DFT results

Q: What does HSEsol give for a (100)-oriented slab of Ru2Si2Yb (roughly 8 Å in thickness, outermost Ru sites occupied by Au)?
A: The work function Φ is 4.3 eV.

Q: What does GGA-PBEsol give for a (001) film of Ta3GeSi5 (about 13 Å thick ({0001} on the underlying hexagonal axes), with Ga for the outermost Si)?
A: The work function Φ is 4.1 eV.

Q: What does N12-SX give for an ultrathin sheet of CdS3Sn2 [Imm2] (1 ML)?
A: The calculated smallest direct gap is 1.971 eV.

Task: estimate the HSE result for N at the C position (N_{C}) in triiron carbide (Fe3C) [R-3c] (substitution level 1/8).
Answer: total magnetic moment per cell 60.26 μ_B and largest single-site spin moment (m_max) 2.736 μ_B

Q: What does GGA-PBEsol give for In at the Ga position (In_{Ga}) in tetragonal silver gallium disulfide (substitution level 1/8)?
A: The calculated widest DOS gap near the Fermi level EF is 0.832 eV and the calculated gap between the highest occupied and lowest unoccupied levels is 0.832 eV.
Experiment gives undoped AgGaS2 (chalcopyrite, I-42d) a band gap of 2.55 eV.

Task: estimate the DD-r2SCANH result for As substituting for O (site 3 of 3) in Ba5Ta4O15 [P-3m1] (1 in 15).
Answer: calculated widest DOS gap near the Fermi level EF 1.043 eV and calculated gap between the highest occupied and lowest unoccupied levels 0.000 eV
Experiment gives Ba5Ta4O15 (P-3m1) an optical gap of 4.06 eV (undoped).

Q: What does GGA-PBEsol give for Ba3Ni2O6 [I4/mmm]?
A: The formation energy is -1.9 eV/atom.

Task: estimate the HISS result for the (10-11) surface of Co2Sb3 [R-3c] (10.5 Å film).
Answer: work function Φ 4.7 eV